Compound  System  Functional  Remark  Result
amorphous InZnO_x (In/Zn = 2/1)  In atom (neighbours O at 2.12, 2.13, 2.15 and 2.18 Å; H at 1.79 Å; nearest metal Zn at 3.09 Å; 1.79 Å from the defect) at an O vacancy holding one H (charge +1; as H on metal; the missing O was bonded to 2 In and 1 Zn; nearest metals Zn at 1.8 Å, In at 2.1 Å, In at 2.6 Å, In at 3.7 Å and Zn at 3.8 Å)  r2SCAN meta-GGA  such values missed their lab check, which had only other elements; a learned potential made the glass; includes a lasting rearrangement of the glass  ¹¹⁵In nuclear quadrupole coupling constant (C_Q) 217 MHz; electric-field-gradient (EFG) asymmetry η 0.84
amorphous In-Ga-Zn-O (In:Ga:Zn = 2:1:1)  In atom (bonded to 4 O; 3.02 Å from the defect) at interstitial H (charge +1; as a hydroxyl; nearest metals Zn at 2.6 Å, In at 2.7 Å, In at 3.0 Å, In at 3.0 Å and In at 3.0 Å)  HSE06 on r2SCAN geometries  such values missed their lab check, which had only other elements; a learned potential made the glass; includes a lasting rearrangement of the glass  ¹¹⁵In nuclear quadrupole coupling constant (C_Q) 264 MHz
amorphous InGaO_x (In/Ga = 3/1)  In atom (bonded to 5 O; to 6 O without the defect; 3.60 Å from the defect) at an O vacancy holding two H (charge 0; as two H on metals; the missing O was bonded to 4 In; nearest metals In at 2.2 Å, In at 2.2 Å, In at 2.2 Å, In at 2.4 Å and In at 3.7 Å)  HSE06 on r2SCAN geometries  such values missed their lab check, which had only other elements; a learned potential made the glass; the sign means little, as η is near 1  ¹¹⁵In nuclear quadrupole coupling constant (C_Q) 281 MHz
amorphous In-Zn oxide (In:Zn = 1:2)  In atom (bonded to 5 O; 2.56 Å from the defect) at an O vacancy holding one H (charge -1; as H on metal; the missing O was bonded to 1 In and 3 Zn; nearest metals Zn at 1.9 Å, Zn at 2.1 Å, In at 2.3 Å, Zn at 2.4 Å and Zn at 2.8 Å)  HSE06 on r2SCAN geometries  such values missed their lab check, which had only other elements; a learned potential made the glass; it may ionize in a larger cell; metals trap two of the electrons, and in HSE06 such forms are almost never as stable as charge +1  ¹¹⁵In nuclear quadrupole coupling constant (C_Q) 81 MHz
amorphous InGaO_x (In/Ga = 1/2)  In atom (bonded to 5 O at 2.03 to 2.32 Å), defect-free, quenched sample 7  HSE06 on r2SCAN geometries  such values missed their lab check, which had only other elements; a learned potential made the glass  ¹¹⁵In nuclear quadrupole coupling constant (C_Q) -274 MHz
amorphous In-Zn oxide (In:Zn = 5:1)  In atom (bonded to 6 O at 2.12 to 2.43 Å), defect-free, quenched sample 4  HSE06 on r2SCAN geometries  such values missed their lab check, which had only other elements; a learned potential made the glass  ¹¹⁵In nuclear quadrupole coupling constant (C_Q) -257 MHz
amorphous In-Ga-Zn-O (In:Ga:Zn = 10:1:1)  In atom (bonded to 5 O; 2.96 Å from the defect) at interstitial H (charge +1; as a hydroxyl; nearest metals Zn at 2.5 Å, In at 2.8 Å, In at 2.9 Å, In at 3.0 Å and In at 3.0 Å)  HSE06 on r2SCAN geometries  such values missed their lab check, which had only other elements; a learned potential made the glass; the structure isn't a minimum in HSE06; includes a lasting rearrangement of the glass  ¹¹⁵In nuclear quadrupole coupling constant (C_Q) -208 MHz
amorphous In-Ga-Zn-O (In:Ga:Zn = 3:1:1)  In atom (bonded to 5 O at 2.08 to 2.20 Å), defect-free, quenched sample 6  r2SCAN meta-GGA  such values missed their lab check, which had only other elements; a learned potential made the glass  ¹¹⁵In nuclear quadrupole coupling constant (C_Q) 163 MHz; electric-field-gradient (EFG) asymmetry η 0.60
amorphous In-Ga-Zn-O (In:Ga:Zn = 5:1:3)  In atom (bonded to 6 O; to 5 O without the defect; 2.47 Å from the defect) at an O vacancy (charge +2; the missing O was bonded to 2 In and 1 Ga; nearest metals In at 1.4 Å, In at 2.5 Å, Zn at 2.9 Å, Ga at 3.0 Å and Zn at 3.3 Å)  LAK on r2SCAN geometries  such values missed their lab check, which had only other elements; a learned potential made the glass; includes a lasting rearrangement of the glass  ¹¹⁵In nuclear quadrupole coupling constant (C_Q) 160 MHz
amorphous In-Ga-Zn oxide (In:Ga:Zn = 2:1:2)  In atom (bonded to 5 O; 3.89 Å from the defect) at an O vacancy (charge 0; the missing O was bonded to 2 In and 1 Ga; nearest metals In at 1.5 Å, In at 2.0 Å, Ga at 2.1 Å, Ga at 3.2 Å and Zn at 3.4 Å)  LAK on r2SCAN geometries  such values missed their lab check, which had only other elements; a learned potential made the glass  ¹¹⁵In nuclear quadrupole coupling constant (C_Q) -193 MHz
amorphous In-Zn oxide (In:Zn = 1:1)  In atom (bonded to 6 O; 2.64 Å from the defect) at interstitial H (charge +1; as a hydroxyl; nearest metals Zn at 2.5 Å, Zn at 2.6 Å, Zn at 2.6 Å, In at 2.6 Å and In at 2.8 Å)  HSE06 on r2SCAN geometries  such values missed their lab check, which had only other elements; a learned potential made the glass  ¹¹⁵In nuclear quadrupole coupling constant (C_Q) -285 MHz
amorphous In2O3  In atom (bonded to 6 O; 2.83 Å from the defect) at interstitial H (charge -1; as a hydroxyl; nearest metals In at 2.6 Å, In at 2.7 Å, In at 2.8 Å, In at 2.8 Å and In at 2.9 Å)  HSE06 on r2SCAN geometries  such values missed their lab check, which had only other elements; a learned potential made the glass; metals trap two of the electrons, and in HSE06 such forms are almost never as stable as charge +1; includes a lasting rearrangement of the glass  ¹¹⁵In nuclear quadrupole coupling constant (C_Q) -297 MHz